Simulation summary

r2SCAN gives the (010) surface of LiSiB6 (Cmce) a vacuum work function of 4.61 eV.
r2SCAN predicts that hexagonal Mn2GeC(10-12) (P63/mmc) has a vacuum work function of 4.12 eV.
r2SCAN predicts that orthorhombic YCoGe2(131) (Cmcm) (no spin) has a vacuum work function of 4.13 eV.
r2SCAN gives tetragonal Ni2TiSn(112) (P4/mmm) (no spin) a vacuum work function of 3.97 eV.
r2SCAN predicts that rhombohedral SrHf2ZrN4(01-15) (R-3m) has a vacuum work function of 2.90 eV.
r2SCAN+rVV10 predicts that rhombohedral dizirconium carbide(0001) (R-3m) has a vacuum work function of 4.51 eV.
r2SCAN predicts that trigonal Zr32O9N27(10-10) (P31m) has a vacuum work function of 2.80 eV.
r2SCAN gives tetragonal Pt6ZnAl(112) (P4/mmm) a vacuum work function of 5.16 eV.
r2SCAN gives triclinic MnFe4Ga(-221) (P-1) a vacuum work function of 4.59 eV.
r2SCAN predicts that orthorhombic Zr8C5O4(310) (Immm) has a vacuum work function of 2.63 eV.
r2SCAN gives monoclinic Ti8O2N3(110) (C2/m) a vacuum work function of 3.57 eV.
r2SCAN predicts that the (112) surface of Mn2Co2Ni2SnGe (Pmmm) has a vacuum work function of 4.58 eV.
r2SCAN gives hexagonal Ca2ThO3(10-10) (P63/mmc) a vacuum work function of 2.75 eV.
r2SCAN gives the (11-23) surface of Ti2CoAl3 (R-3m) a vacuum work function of 4.22 eV.
r2SCAN predicts that trigonal PdSn4(10-11) (P3121) has a vacuum work function of 4.28 eV.
r2SCAN gives the (001) surface of BaAl2Ge2 (Pnma) a vacuum work function of 2.91 eV.
r2SCAN predicts that the (311) surface of C15 LaNi2 (Fd-3m) (no spin) has a vacuum work function of 2.49 eV.
PBEsol gives cubic TiWRe2(221) (Fm-3m) a vacuum work function of 4.33 eV.
r2SCAN predicts that rhombohedral BaLaSe2(10-17) (R-3m) has a vacuum work function of 2.47 eV.
r2SCAN predicts that epsilon-dititanium nitride(310) has a vacuum work function of 4.07 eV.
r2SCAN predicts that tetragonal ZrSiSb(001) (P4/nmm) has a vacuum work function of 4.94 eV.
r2SCAN predicts that hexagonal Mg2Cu3Ge(10-12) (P63/mmc) has a vacuum work function of 3.54 eV.
r2SCAN+rVV10 gives tetragonal InAlSe2(100) (I4/mcm) a vacuum work function of 5.20 eV.
r2SCAN gives the (001) surface of TiMo2B4 (Immm) a vacuum work function of 4.09 eV.